crystal & space group & system & functional & result & measured \\
\hline
cubic WPt₇ & Fm3̄m, #225 & - & PBEsol & electronic DOS in a window of about ±0.2 eV centered on the Fermi energy 1.274 states/eV per atom; Voigt–Reuss–Hill shear modulus 87.97 GPa; modulus of elasticity (Hill average) 240.3 GPa; elastic constant C11 386.5 GPa; elastic constant C12 255.5 GPa; elastic constant C44 107.2 GPa & - \\
trigonal Fe₇Co₂ & P3̄m1, #164 & +1.5% biaxial (0001) strain at constant perpendicular cell length & optPBE-vdW & electronic DOS in a window of about ±0.2 eV centered on the Fermi energy 0.512 states/eV per atom; spin polarisation in the vicinity of the Fermi level -17.48 %; largest atomic spin magnetic moment 2.632 μ_B; strain energy 6.494 meV atom⁻¹; average in-plane stress (σxx + σyy)/2 (tensile > 0) 6.216 GPa & - \\
orthorhombic Sr₂Rh₂Ni & Immm, #71 & - & LDA & electronic DOS in a window of about ±0.2 eV centered on the Fermi energy 0.946 states/eV per atom & - \\
tetragonal LuYTl₆ & P4/mmm, #123 & - & PBEsol & electronic DOS in a window of about ±0.2 eV centered on the Fermi energy 0.431 states/eV per atom & - \\
tetragonal CoTi₃Cu₄ & P4mm, #99 & - & LDA & electronic DOS in a window of about ±0.2 eV centered on the Fermi energy 1.055 states/eV per atom & - \\
cubic ZnAg₃ & Pm3̄m, #221 & - & WC & electronic DOS in a window of about ±0.2 eV centered on the Fermi energy 0.268 states/eV per atom; ⟨vF⟩ 11.70 10⁵ m/s & - \\
tetragonal V₂MoGe₂ & P4/mbm, #127 & +2% biaxial (110) strain at constant perpendicular cell length & HSEsol & electronic DOS in a window of about ±0.2 eV centered on the Fermi energy 0.542 states/eV per atom; strain energy 16.05 meV atom⁻¹; average in-plane stress (σxx + σyy)/2 (tensile > 0) 8.788 GPa & - \\
ε-Co₃N & - & - & HSE06 & electronic DOS in a window of about ±0.2 eV centered on the Fermi energy 0.094 states/eV per atom; spin polarisation in the vicinity of the Fermi level 35.79 %; largest atomic spin magnetic moment 1.476 μ_B & - \\
Fe2Ni & P-3m1 & -3% biaxial strain in the (11-20) plane & LDA & electronic DOS in a window of about ±0.2 eV centered on the Fermi energy 1.476 states/eV per atom; ⟨vF⟩ 2.453 10⁵ m/s; spin polarisation in the vicinity of the Fermi level -26.07 %; largest atomic spin magnetic moment 2.150 μ_B & - \\
NbWRu2Ni2 & Imm2 & - & HSE06 & electronic DOS in a window of about ±0.2 eV centered on the Fermi energy 0.769 states/eV per atom & - \\
tetragonal SrPd₂SnP & I4mm, #107 & - & LDA (VWN) & electronic DOS in a window of about ±0.2 eV centered on the Fermi energy 0.466 states/eV per atom & - \\
trigonal BaIrGeO₆ & P312, #149 & ε_biax = -1% in the (0001) plane & N12 & electronic DOS in a window of about ±0.2 eV centered on the Fermi energy 0.433 states/eV per atom; spin polarisation in the vicinity of the Fermi level 46.15 %; largest atomic spin magnetic moment 1.268 μ_B; strain energy 2.592 meV atom⁻¹; average in-plane stress (σxx + σyy)/2 (tensile > 0) -2.647 GPa & - \\
RuNiCu5Al & Pmm2 & - & LDA & electronic DOS in a window of about ±0.2 eV centered on the Fermi energy 0.767 states/eV per atom & - \\
monoclinic In₃S₄ & C2/m, #12 & - & vdW-DF2 & electronic DOS in a window of about ±0.2 eV centered on the Fermi energy 0.190 states/eV per atom & - \\
trigonal Ti₃S₄SeTe & P3m1, #156 & at a pressure of 8 GPa & TASK & electronic DOS in a window of about ±0.2 eV centered on the Fermi energy 0.270 states/eV per atom & - \\
monoclinic InAl₂NSb₂ & Cm, #8 & - & PBEsol & electronic DOS in a window of about ±0.2 eV centered on the Fermi energy 0.212 states/eV per atom & - \\
monoclinic PdFe & C2/m, #12 & - & PBEsol & electronic DOS in a window of about ±0.2 eV centered on the Fermi energy 0.672 states/eV per atom; ⟨vF⟩ 3.772 10⁵ m/s; spin polarisation in the vicinity of the Fermi level -59.56 %; largest atomic spin magnetic moment 2.855 μ_B & PdFe (CuAu (L1_0) type, ordered, P4/mmm): ordered moment = 2.9 μB (for Fe, extrapolated to 0 K, neutron diffraction and magnetization) \\
B8 BeTe & - & at a pressure of 10 GPa & r²SCAN & electronic DOS in a window of about ±0.2 eV centered on the Fermi energy 0.146 states/eV per atom & - \\
tetragonal Hg₂BeTe₃ & I4/mmm, #139 & - & HSEsol & electronic DOS in a window of about ±0.2 eV centered on the Fermi energy 0.377 states/eV per atom & - \\
Fr3RbK2Bi2 & P3m1 & on the lattice of Cs3RbK2Bi2 & PBEsol & electronic DOS in a window of about ±0.2 eV centered on the Fermi energy 0.671 states/eV per atom & - \\
monoclinic WO₂ & C2/c, #15 & - & LDA & electronic DOS in a window of about ±0.2 eV centered on the Fermi energy 0.343 states/eV per atom & - \\
rhombohedral Zr₄MoN₅ & R3̄m, #166 & - & LAK & electronic DOS in a window of about ±0.2 eV centered on the Fermi energy 0.455 states/eV per atom & - \\
cubic ZrRuMnAl & F4̄3m, #216 & uniaxially strained by +0.8% along [001] & r²SCAN & electronic DOS in a window of about ±0.2 eV centered on the Fermi energy 0.781 states/eV per atom; ⟨vF⟩ 2.784 10⁵ m/s; spin polarisation in the vicinity of the Fermi level -34.01 %; largest atomic spin magnetic moment 3.406 μ_B & - \\
tetragonal Pd₄Si & P4/nmm, #129 & - & PBEsol & electronic DOS in a window of about ±0.2 eV centered on the Fermi energy 0.391 states/eV per atom & - \\